CuGePSe [R3m], substitutional Sb on the Se site, substitution level 1/13 | HISS | density of states within about 0.4 eV of the Fermi level: 0.124 states/eV per atom
wurtzite-derived Mg₂SbN₃, (100) surface plane, d_slab = 10.3 Å | r²SCAN | surface energy: 1.41 J/m2
MgGd₃AlS₇ [P6₃] | BEEF-vdW | largest spin moment on one atom: 6.746 μB
FeAlSi [I4mm], substitutional Pb on the Al site, substitution level 1/9 | r²SCAN | density of states within about 0.4 eV of the Fermi level: 0.160 states/eV per atom | spin polarisation near the Fermi level: 93.13 % | net spin moment of the cell: 10 μB | largest spin moment on one atom: 1.477 μB
Ba2MgSeO6 [Fm-3m] | HSE06 | calculated smallest direct gap: 2.887 eV
Ba₂CaSnSe₄ [P2/m], substitutional In on the Sn site, substitution level 1/4 | MACE-MPA-0 (machine-learned potential) | substitution energy: 0.20 eV
NiCu₃O₆ [Cmmm], substitutional H on the O site (4-fold site), substitution level 1/18 | r2SCAN+rVV10 (remark: doubtful: it includes the strain energy of another functional's geometry) | substitution energy: 1.59 eV
TiTaNb₆ [Amm2], substitutional Zr on the Nb site (site 2 of 4), substitution level 1/24 | HSE06 | substitution energy: 0.54 eV